[GGA-PBE] B1 InN: a-axis lattice constant = 4.697 Å, mass density = 8.259 g/cm3, mean distance to the closest neighbouring atom = 2.348 Å, shortest interatomic distance = 2.348 Å [expt.: InN (wurtzite, P63mc): density 6810 kg/m³ (300 K)]
[GGA-PBE] CoAgCu₂ [P4/mmm, no. 123]: a-axis lattice constant = 2.664 Å, lattice constant c = 7.481 Å, mass density = 9.191 g/cm3, mean distance to the closest neighbouring atom = 2.566 Å, shortest interatomic distance = 2.533 Å
[GGA-PBE] InGa₃As₄ [R3m, no. 160], silicon substituting for gallium (site 2 of 3), 1 of 12 replaced: a-axis lattice constant = 4.156 Å, lattice constant c = 40.64 Å, average distance from the dopant site to its 4 nearest neighbors = 2.466 Å, ΔV/V (per-atom volumes) = 0.418 %
[GGA-PBEsol] HfZrN2 [P-3m1], Ta substituting for Hf (site 1 of 2), 16.7% Ta: a-axis lattice constant = 3.190 Å, lattice constant c = 15.64 Å, average distance from the dopant site to its 6 nearest neighbors = 2.210 Å, ΔV/V (per-atom volumes) = -0.693 %
[r2SCAN+D3(BJ)] NbW₂MoS₈ [Pmm2, no. 25], arsenic substituting for sulfur (next to 2 Mo and 1 W), 1 of 32 replaced: a-axis lattice constant = 3.220 Å, b-axis length = 12.20 Å, lattice constant c = 5.582 Å, average distance from the dopant site to its 3 nearest neighbors = 2.535 Å, ΔV/V (per-atom volumes) = 0.163 %
[r2SCAN+D3(BJ)] CuSe [P4/nmm]: a-axis lattice constant = 3.734 Å, lattice constant c = 5.334 Å, mass density = 6.364 g/cm3, mean distance to the closest neighbouring atom = 2.408 Å, average layer-to-layer distance = 5.333 Å [expt.: CuSe (klockmannite, P63/mmc): density 5.99 g/cm³ (natural mineral)]
[PBE+D3(BJ)] Sb₂Se₃ [Pnma, no. 62], arsenic substituting for selenium (2-fold site), 1 of 24 replaced: a-axis lattice constant = 11.74 Å, b-axis length = 3.974 Å, lattice constant c = 11.24 Å, average distance from the dopant site to its 2 nearest neighbors = 2.721 Å, ΔV/V (per-atom volumes) = -0.411 %
[PBE+D3(BJ)] Mo₂Se₃Te [P3m1, no. 156], bismuth substituting for molybdenum (next to 6 Se), 1 of 8 replaced: a-axis lattice constant = 3.446 Å, lattice constant c = 12.71 Å, average distance from the dopant site to its 6 nearest neighbors = 2.770 Å, ΔV/V (per-atom volumes) = 4.894 %
[GGA-PBEsol] In₈PAs₇ [I4̄2m, no. 121]: a-axis lattice constant = 6.068 Å, lattice constant c = 24.23 Å
[GGA-PBE] trigonal Te: a-axis lattice constant = 4.487 Å, lattice constant c = 5.950 Å, mass density = 6.127 g/cm3 [expt.: a = 4.45 Å (hex), density 6.24 g/cm³ (hexagonal-rhombohedral, 293 K)]
[GGA-PBEsol] Hf₃N₂O₃ [Cmcm, no. 63], carbon substituting for nitrogen, x_C = 25%: a-axis lattice constant = 4.042 Å, b-axis length = 10.50 Å, lattice constant c = 10.50 Å, average distance from the dopant site to its 4 nearest neighbors = 2.166 Å, ΔV/V (per-atom volumes) = 0.827 %
[GGA-PBEsol] TaNbO₅ [P2/m, no. 10], tungsten substituting for niobium, 1 of 4 replaced: a-axis lattice constant = 3.828 Å, b-axis length = 7.706 Å, average distance from the dopant site to its 6 nearest neighbors = 1.940 Å, ΔV/V (per-atom volumes) = -0.451 %
[GGA-PBE] FeCl₃, zirconium substituting for iron in a sheet, 1 of 8 replaced: a-axis lattice constant = 6.241 Å, thickness between the outermost atoms = 2.857 Å, average distance from the dopant site to its 6 nearest neighbors = 2.483 Å, relative variation of the area per atom = 1.526 %
[GGA-PBE] cubic SrFeO₃: a-axis lattice constant = 3.852 Å [expt.: a = 3.869 Å (perovskite, cubic or pseudocubic cell)]
[r²SCAN] bcc Fe, zinc on a lattice site, x_Zn = 12.5%: a-axis lattice constant = 2.870 Å, average distance from the dopant site to its 8 nearest neighbors = 2.486 Å, ΔV/V (per-atom volumes) = 1.026 %
[GGA-PBE] CuPt-ordered GaAlAs₂ [R3m, no. 160]: a-axis lattice constant = 4.057 Å, lattice constant c = 19.87 Å
[GGA-PBEsol] monoclinic FePO₄ [P2₁/c, no. 14], tin substituting for iron, 1 of 4 replaced: a-axis lattice constant = 5.570 Å, b-axis length = 7.570 Å, lattice constant c = 9.334 Å, average distance from the dopant site to its 5 nearest neighbors = 2.012 Å, ΔV/V (per-atom volumes) = 1.801 %
[GGA-PBE] HfSn2SiO8 [C2/m], Ge substituting for Sn, 1 in 6: a-axis lattice constant = 9.184 Å, b-axis length = 6.189 Å, lattice constant c = 4.701 Å, average distance from the dopant site to its 6 nearest neighbors = 1.954 Å, ΔV/V (per-atom volumes) = -2.074 %
[PBE+D3(BJ)] As₂Te₃ [C2/m, no. 12], magnesium substituting for arsenic (next to 6 Te), 1 of 12 replaced: a-axis lattice constant = 13.85 Å, b-axis length = 4.054 Å, lattice constant c = 9.821 Å, average distance from the dopant site to its 6 nearest neighbors = 2.906 Å, ΔV/V (per-atom volumes) = -1.003 %
[LDA] Sn₂GeSiO₈ [Cmm2, no. 35]: a-axis lattice constant = 6.350 Å, b-axis length = 6.366 Å, lattice constant c = 5.997 Å
[GGA-PBEsol] Mo [Im3̄m, no. 229], tungsten on a lattice site, x_W = 6.25%: a-axis lattice constant = 3.132 Å, average distance from the dopant site to its 8 nearest neighbors = 2.714 Å, ΔV/V (per-atom volumes) = 0.084 %
[GGA-PBEsol] GeSi₂ [P1, no. 1], tin substituting for germanium (site 4 of 4), 1 of 12 replaced: a-axis lattice constant = 3.918 Å, b-axis length = 7.828 Å, lattice constant c = 8.757 Å, average distance from the dopant site to its 4 nearest neighbors = 2.553 Å, ΔV/V (per-atom volumes) = 1.222 %
[PBE+D3(BJ)] TaWSSe₃ [P3m1, no. 156], arsenic substituting for selenium (site 2 of 3), 1 of 12 replaced: a-axis lattice constant = 3.311 Å, lattice constant c = 12.52 Å, average distance from the dopant site to its 3 nearest neighbors = 2.639 Å, ΔV/V (per-atom volumes) = -0.471 %
[GGA-PBEsol] K5Sr2Bi3 [I4/mmm]: a-axis lattice constant = 5.752 Å, lattice constant c = 25.87 Å, mass density = 3.871 g/cm3, mean distance to the closest neighbouring atom = 3.570 Å, shortest interatomic distance = 3.392 Å
[GGA-PBE] Pt₃CuAl₄ [R3, no. 146], cadmium substituting for aluminum (next to 2 Cu and 5 Pt), x_Cd = 12.5%: a-axis lattice constant = 6.952 Å, lattice constant c = 8.529 Å, average distance from the dopant site to its 7 nearest neighbors = 2.763 Å, ΔV/V (per-atom volumes) = 2.756 %
[GGA-PBE] Zr₃N₄ [I4₁/amd, no. 141], silicon substituting for nitrogen, 1 of 16 replaced: a-axis lattice constant = 6.524 Å, lattice constant c = 9.309 Å, average distance from the dopant site to its 4 nearest neighbors = 2.729 Å, ΔV/V (per-atom volumes) = 3.044 %
[GGA-PBEsol] HfZr₂CN₂ [Imm2, no. 44]: a-axis lattice constant = 3.235 Å, b-axis length = 4.564 Å, lattice constant c = 9.722 Å, mass density = 9.277 g/cm3, mean distance to the closest neighbouring atom = 2.274 Å, shortest interatomic distance = 2.258 Å
[GGA-PBE] Na2BiSbO6 [R3], Mg substituting for Na (site 2 of 2), 1 in 8: a-axis lattice constant = 5.555 Å, lattice constant c = 15.74 Å, average distance from the dopant site to its 6 nearest neighbors = 2.318 Å, ΔV/V (per-atom volumes) = -2.369 %
[GGA-PBE] FePb2TaO6 [Fm-3m]: a-axis lattice constant = 8.077 Å, mass density = 9.419 g/cm3, mean distance to the closest neighbouring atom = 2.176 Å, average bond length from Pb to its 12 closest atoms = 2.856 Å
[GGA-PBEsol] Ba₂Ag₂PBi [P6̄m2, no. 187], cesium substituting for barium, x_Cs = 5.56%: a-axis lattice constant = 4.695 Å, lattice constant c = 9.091 Å, average distance from the dopant site to its 12 nearest neighbors = 3.622 Å, ΔV/V (per-atom volumes) = 0.967 %
[GGA-PBEsol] K₂TaNbO₆ [C2, no. 5], chlorine substituting for oxygen (site 1 of 5), 1 of 18 replaced: a-axis lattice constant = 8.360 Å, b-axis length = 7.937 Å, lattice constant c = 3.970 Å, average distance from the dopant site to its 2 nearest neighbors = 2.462 Å, ΔV/V (per-atom volumes) = 3.467 %
[GGA-PBEsol] MoAsBr, sheet: a-axis lattice constant = 3.242 Å, thickness between the outermost atoms = 3.518 Å